Computed values

| crystal | symmetry | case | theory | remark | result |
|---|---|---|---|---|---|
| beta-Si3N4 | P63/m | Ge on Si's site next to interstitial H, charge -1, atom: N with 1 H at 1.01 Å and 2 Si at 1.69 Å, 1.0 Å from the defect | r2SCAN ΔSCF | such values missed their lab check | N 1s core-level shift relative to the same site in the perfect crystal -0.62 eV; N 1s core-level binding energy shift relative to the average over N sites in the perfect crystal -0.93 eV; initial-state component of the nitrogen 1s XPS chemical shift, referenced to the same crystallographic site in the defect-free host -0.91 eV; ΔE<sub>B</sub>(N 1s) due to final-state effects (vs. the same site in the pristine host) 0.29 eV |
| (111) surface of silicon with every outermost atom terminated by a single hydrogen atom | - | etch step (*Si)GeH3 + H(g) → *Si• + GeH4(g) (H• breaking the last Ge-Si back bond, from the Ge side), 1.15 nm² slab model | HSE06-D3(BJ)//r2SCAN+rVV10 | its k-points omit Γ, so the gap may be too wide | computed thin-slab bandgap (before the etch step, surface states included) 1.85 eV; HOMO level of the slab before the etch step (E<sub>vac</sub> = 0) -5.29 eV; vacuum-referenced lowest unoccupied eigenvalue of the slab prior to the step -3.43 eV; computed thin-slab band gap including surface states after the reaction step and removal of any gaseous product 1.50 eV; E<sub>HOMO</sub> − E<sub>vac</sub> of the slab (after the step, any gaseous product desorbed) -5.30 eV; vacuum-referenced energy of the slab's lowest unoccupied state after reaction and desorption of any volatile product -3.79 eV |